First-principles data

tetragonal Cu2BeI4 (space group I41/a) / r²SCAN+rVV10 / enthalpy of formation -0.27 eV per atom
tetragonal W2B (space group I4/mcm) / PBE / enthalpy of formation -0.26 eV per atom [expt.: formation enthalpy -65.3 kJ/mol, or -0.226 eV/atom (tetragonal C16 CuAl2-type, 298 K)]